1. Mg2CdZnO4 in No. 65: SevenNet-0 (machine-learned potential) formation energy from the elements -1.90 eV per atom
2. CuNbO3 in C2/m: mBJ theoretical band-gap energy 0.67 eV [measured: band gap = 2.0 eV (monoclinic)]